TASK predicts that interstitial H near the interface of Al2O3 on Ge(001) (3.9 Å into the Ge from interface 1, the upper (001) face of Ge against Al2O3, bonded to 2 Ge at charge +1, bonded to 1 Ge at charge -1) (remark: one site in one model; the same calculation in HSE06 missed its lab check) has a thermodynamic transition level ε(+1/-1) relative to the Ge valence band maximum of 0.33 eV.
HISS predicts that a germanium vacancy (V_Ge) in the vicinity of the Ge(001)-GeO2 interface (site with 4 bonded Ge neighbours, 5.1 Å into Ge from interface 1) (remark: one site in one model; one charge is only metastable; not converged with the cell's size; the same calculation in HSE06 missed its lab check) has a thermodynamic transition level ε(+1/0) relative to the Ge valence band maximum of -0.18 eV and a thermodynamic transition level ε(-2/-3) relative to the Ge valence band maximum of 0.98 eV.
r2SCAN gives interstitial H near the interface of SiO2 on Ge(001) (2.4 Å into the amorphous SiO2 from interface 2, bonded to 1 O at charge +1, bonded to 1 H at charge -1) (remark: one site in one model; one charge is only metastable; the defect moves or rebonds away from this site; the same calculation in HSE06 missed its lab check) a thermodynamic transition level ε(0/-1) relative to the Ge valence band maximum of -0.87 eV.
HISS gives a near-interface V_Ge at pseudomorphic Ge on the (001) face of Si (site with 4 bonded Ge neighbours, 2.2 Å into Ge from interface 1) (remark: one site in one model; the same calculation in HSE06 missed its lab check) a thermodynamic transition level ε(0/-1) relative to the Ge valence band maximum of 0.18 eV and a thermodynamic transition level ε(-1/-2) relative to the Ge valence band maximum of 0.52 eV.
r2SCAN gives interstitial H near the interface of HfO2 on Ge(001) (0.1 Å into the Ge from interface 2, the lower (001) face of Ge against HfO2, bonded to 1 O at charge +1, bonded to 1 O at charge -1) (remark: one site in one model; a metastable level in HSE06; includes a wider rearrangement of the stack; the H stays a proton, with its electrons on the stack's own atoms; the same calculation in HSE06 missed its lab check) a thermodynamic transition level ε(0/-1) relative to the Ge valence band maximum of 0.19 eV.